DFT results

crystal; system; method; remark; reaction threshold energy from thermochemistry at 0 K [eV]
gas-phase dissociative ionization e⁻ + GaMe2(OEt) → GaMe(OEt)⁺ + CH3 + 2 e⁻; -; CCSD(T)//ωB97X-D3(BJ); not checked against measurements; 9.68
gas-phase reaction e + MnH(CO) → Mn(CO) + H⁺ + 2e; -; r²SCAN-D4//ωB97X-D3(BJ); "not checked against measurements; a ligand is only loosely held, with no true bond"; 16.76
gas-phase dissociative electron attachment e⁻ + GaEtCl2 → GaCl2⁻ + C2H5; -; CCSD(T)//ωB97X-D3(BJ); not checked against measurements; 0.01
gas-phase dissociative ionization e⁻ + GeEtCl2 → GeCl2⁺ + C2H5 + 2 e⁻; -; PBE0-D3(BJ)//ωB97X-D3(BJ); not checked against measurements; 11.22
gas-phase dissociative electron attachment e⁻ + CF2=CFCH=CH2 → C2F3 + C2H3⁻; parent molecule: 1,1,2-trifluoro-1,3-butadiene; ωB97M-V//ωB97X-D3(BJ); not checked against measurements; 4.67
dissociative ionization of gas-phase ScCl₂I by electron impact to give ScClI⁺ + Cl + 2e⁻; -; r²SCAN-D4//ωB97X-D3(BJ); not checked against measurements; 12.09
reaction NbOF₃(g) + e⁻ → NbF₃⁺(g) + O⁻(g) + e⁻; -; CCSD(T)//ωB97X-D3(BJ); "not checked against measurements; some of this molecule's thresholds have a large triples correction"; 14.82
reaction HfH₃Cl(g) + e⁻ → HfH₃⁻(g) + Cl(g); -; PBE0-D3(BJ)//ωB97X-D3(BJ); "not checked against measurements; a ground state's spin is unsure"; 5.03
gas-phase dissociative electron attachment e⁻ + ZrCpMe → ZrMe + Cp⁻; -; PBE0-D3(BJ)//ωB97X-D3(BJ); "not checked against measurements; a ground state's spin is unsure"; 2.89
gas-phase dissociative ionization e⁻ + CH2SiMe3 → CH3Si(CH2)CH3⁺ + CH3 + 2 e⁻; parent molecule: trimethylsilylmethyl radical; PBE0-D3(BJ)//ωB97X-D3(BJ); not checked against measurements; 9.92
the gas-phase dissociative electron attachment e⁻ + CFCl2I → CFCl2⁻ + I; -; B2GP-PLYP-D3(BJ)//ωB97X-D3(BJ); not checked against measurements; -0.15
gas-phase dissociative electron attachment e⁻ + SnMe3(OH) → SnMe2(OH)⁻ + CH3; -; r²SCAN-D4//ωB97X-D3(BJ); not checked against measurements; 0.84
dissociative electron capture by gaseous FeI₂(CO)₂ to give FeI(CO)₂ + I⁻; -; B2GP-PLYP-D3(BJ)//ωB97X-D3(BJ); "not checked against measurements; a ground state's spin is unsure"; -0.94
the gas-phase ion-pair formation e⁻ + SiI3 → SiI2⁺ + I⁻ + e⁻; -; r²SCAN-D4//ωB97X-D3(BJ); not checked against measurements; 7.27
fragmentation of an isolated CF₃CHFCF₃ molecule into CF₃CHF⁻ and CF₃ upon electron attachment; parent molecule: 1,1,1,2,3,3,3-heptafluoropropane; r²SCAN-D4//ωB97X-D3(BJ); not checked against measurements; 2.31
gas-phase dissociative ionization e⁻ + SeH(OiPr) → Se(OiPr)⁺ + H + 2 e⁻; -; ωB97M-V//ωB97X-D3(BJ); not checked against measurements; 11.29
gas-phase dissociative electron attachment e⁻ + MoCl3(PMe3) → MoCl2(PMe3)⁻ + Cl; -; PBE0-D3(BJ)//ωB97X-D3(BJ); "not checked against measurements; a ground state's spin is unsure"; 2.79
gas-phase dissociative electron attachment e⁻ + Co(acac)2 → Co(acac)⁻ + acac; acac: acetylacetonato; B2GP-PLYP-D3(BJ)//ωB97X-D3(BJ); not checked against measurements; 4.54
the gas-phase dissociative electron attachment e⁻ + TaOI → TaI⁻ + O; -; B2GP-PLYP-D3(BJ)//ωB97X-D3(BJ); "not checked against measurements; a ground state's spin is unsure"; 6.76
gas-phase dissociative electron attachment e⁻ + 1-C4H8 → CH3CHCHCH2 + H⁻; parent molecule: 1-butene; r²SCAN-D4//ωB97X-D3(BJ); not checked against measurements; 2.56
the gas-phase ion-pair formation e⁻ + WO2Cl2 → WOCl2⁺ + O⁻ + e⁻; -; r²SCAN-D4//ωB97X-D3(BJ); not checked against measurements; 14.38
gas-phase dissociative ionization e⁻ + Ga(iPr) → Ga⁺ + iPr + 2 e⁻; -; PBE0-D3(BJ)//ωB97X-D3(BJ); not checked against measurements; 8.17
the gas-phase dissociative electron attachment e⁻ + Mo(OMe)3 → Mo(OMe)2 + OCH3⁻; -; CCSD(T)//ωB97X-D3(BJ); "not checked against measurements; a ground state's spin is unsure"; 2.43
gas-phase ion-pair dissociation e⁻ + Ta(CF₃)F₄ → Ta(CF₃)F₃⁺ (rearranged) + F⁻ + e⁻; -; B2GP-PLYP-D3(BJ)//ωB97X-D3(BJ); not checked against measurements; 9.23